Crystal & System & Method & Remark & Grafting energy per molecule from the vapour onto the ungrafted surface (favourable when negative) [eV] & Bare-substrate work function [eV] \\
\hline
pristine (111) facet of Cu & ordered monolayer of the alcohol C18H38O (R-OH → RO* + ½ H2, R = octadecyl), 4.55 molecules per square nanometre, with 1 in the computational cell & BEEF-vdW on rev-vdW-DF2 geometries & not checked against measurements & -1.06 & 4.98 \\